Calculated properties

Crystal	Space group	Case	Method	Defect–defect interaction energy (negative if attractive) [eV]
Li5C9PO10	No. 8	two widely spaced dopants	r2SCAN	-2.475
Ga7CoN8	No. 69	closely spaced impurity pair	MACE-MPA-0 (machine-learned potential)	-0.060